DFT results

According to DFT (LDA), trigonal Cu2O4SnZn (P-3m1) (at 4 GPa) has a lattice constant a of 3.155 Å, a length of lattice vector c of 11.34 Å, a crystallographic density Dx of 6.370 g/cm^3, a ⟨dNN⟩ of 1.855 Å, a smallest first-neighbour distance of tin of 2.139 Å and a largest Sn–ligand distance in the first coordination shell of 2.139 Å.